Computed values

monoclinic HfO2 in P21/c, Mg on Hf's site next to Si on Hf's site, charge -2, C1 symmetry, local vibrational mode: the 2nd highest of 2, mainly a stretch of O-Si by DFT (r2SCAN) (remark: may lie within the host's longitudinal optical band) → mode kinetic energy fraction on O at 1.65 Å from the defect's Si 0.54, kinetic energy distribution (KED) fraction for the Si atom in the defect 0.16, mode kinetic energy fraction on O at 1.64 Å from the defect's Si 0.16, mode kinetic energy fraction on O at 1.69 Å from the defect's Si 0.05
O_i in a-InGaZnO4 (quench rate 270 K/ps), at a site where it rests at charge 0 as a peroxide ion, with O bonded to In at 2.18 Å, In at 2.21 Å, and O bonded to In at 2.11 Å by DFT (r2SCAN) (remark: a learned potential made the glass; not checked against measurements, and a related check on crystals missed; a single hole may be bound too weakly; one site in one model) → Ec − ε(1-/0) 0.45 eV, Ec − ε(2-/1-) 1.08 eV, ε(1-/0) − Ev 1.07 eV, ε(2-/1-) − Ev 0.44 eV
hafnon (hafnium silicate), Ge_Hf, charge -1, spin 1/2, about C2v symmetry, nucleus: Si with 4 O at 1.62 to 1.63 Å, 3.5 Å from the atom with the most spin, mean of 2 alike by PBEsol on HSE06 geometries (remark: this charge is never the stable one) → site spin magnetisation (Voronoi-cell integration) 0.007 electrons
clean NiAl(110) surface, Xe atom (no bond to the surface) of reacted XeF2 (split into Xe (with no bond to the surface) and 2 × F (on Al)), coverage 1.08 per nm² by RPBE ΔSCF on r2SCAN+rVV10 geometries (remark: its lab check passed, but had no case like this; other products may be lower; the hole is probably overscreened in this small cell) → BE(Xe 3d5/2) relative to the Fermi edge with single-line experimental calibration 670.41 eV
Mo(CO)6 adsorbed on the Mo (111) facet by rev-vdW-DF2 → zero-point energy change on adsorption (ΔZPE) -0.1 eV, net charge of the adsorbed species by Bader analysis -3.29 e, adsorbate-induced work function change, one adsorbate per 1.55 nm² 0.59 eV, maximum harmonic vibrational wavenumber of the adsorbate 2007 cm^-1
CF3C(O)CC(CF3)O adsorbed on the Rh (211) facet by r2SCAN+rVV10//rev-vdW-DF2 (remark: the same calculation in rev-vdW-DF2 missed its lab check; the slab's lower magnetic state isn't used) → ΔE_form (ref. H2O(g), CH4(g), HF(g), H2(g)) 9.10 eV
W/1H-WS2 free-standing monolayer with a four-S vacancy cluster made of two adjacent empty columns (one W atom) by r2SCAN+rVV10 (remark: not checked against measurements; leaving the opening costs more) → through-sheet diffusion barrier from where the atom lands 2.07 eV
addition channel of the gas-phase MoO2Br2 + SiH4 reaction leading to MoH(O)(SiH3O)Br2 by PBE0-D3(BJ)//ωB97X-D3(BJ) (remark: not checked against measurements) → H(TS) − H(separated reactants) at 298 K on the singlet (S = 0) surface 74.1 kJ/mol
OH-terminated α-cristobalite SiO2(101), 4.9 single SiOH/nm², reaction O-MoOCl3* + H2O → O-MoOCl2(OH)* + HCl (co-reactant's ligand exchange; following O-H* + MoOCl4 → O-MoOCl3* + HCl; the grafted Mo is bonded to one O of the surface), 1.63 nm² cell by r2SCAN+rVV10 → bond distance of the new Mo-O bond in the product state 1.86 Å, bond distance of the new H-O bond in the product state 0.97 Å
H-terminated Si(001)-(2×1) with nonrebonded SB steps, reaction BH3(g) + H* → BH2* + H2(g) (exchange with a surface group; the two bonds swap partners) at a surface Si atom at a step's edge, 4.73 nm² cell by r2SCAN+rVV10 → bond distance of the new B-Si bond in the product state 1.94 Å
gas-phase dissociative electron attachment e⁻ + ZrCpMe3 → ZrMe3 + Cp⁻ by PBE0-D3(BJ)//ωB97X-D3(BJ) (remark: not checked against measurements) → 0 K thermochemical limit for the reaction 2.60 eV
CF2 adsorbed on Ru(0001), with a quarter layer of O in hcp hollows (2×2), coverage 0.99 per nm², intact by vdW-DF2 (remark: at best metastable, as a reacted form is lower in r2SCAN+rVV10) → min. d(C–Ru), adsorbate C to surface Ru 2.10 Å